DFT results

hybrid DFT (HSE06) gives LuAgOTe in No. 129 a calculated lowest direct bandgap of 1.94 eV, a calculated E_g^SOC of 1.65 eV and a calculated E_g^dir (with SOC) of 1.65 eV.
hybrid DFT (HSE06) predicts that V6O7F5 in No. 1 has a calculated lowest direct bandgap of 1.65 eV.
r²SCAN + SOC gives Sr4OI6 in No. 186 a SOC-induced valence-band spin splitting of 0.00 meV and a spin-orbit-induced spin splitting in the conduction band of 0.00 meV.
r²SCAN+rVV10 predicts that Na2Y2UTe6 in No. 12 has a magnetic moment per atom of 0.0 μB/atom.
DFT (r2SCAN) gives Ba2Pd2Cu in No. 71 a C11 of 85.8 GPa, a C12 of 41.5 GPa, a C13 of 34.7 GPa, a C22 of 63.6 GPa, a C23 of 29.9 GPa and a C33 of 78.9 GPa.
r²SCAN+rVV10 shifted to the HSE06 gap gives HgPuO2(TeO3)2 in No. 12 a zero-frequency electronic refractive index of 2.08, a clamped-ion dielectric permittivity ε(∞) of 4.31, a 589 nm refractive index of 2.14, a long-wavelength birefringence of 0.121, an optical anisotropy Δn (589 nm) of 0.121 and a ν_d of 22.
DFT (r2SCAN) gives enstatite (MgSiO3) a Bader volume averaged over Mg sites of 4.7 Å^3, a Bader volume averaged over Si sites of 2.8 Å^3 and a Bader volume averaged over O sites of 14.8 Å^3.
r²SCAN shifted to the HSE06 gap gives Na4Tl3InO8 in No. 166 a refractive index at 589 nm (E ⊥ c) of 2.22 and a refractive index along the c axis at 589 nm of 2.10.